DFT results

the reaction [NbO(C3H2O4)(OH)(H2O)2](aq) ⇌ [NbO(C3H2O4)(OH)2(H2O)]⁻(aq) + H⁺(aq) (ligand, in any protonation state: malonate) was studied in r2SCAN-D4/SMD//B3LYP-D4 with 12 explicit outer waters (remark: the same calculation in ωB97M-V/SMD missed its lab check; the method's mean absolute error on like measurements is 2.6 log units), where its acidity constant pK_a at 25 °C equals 0.3.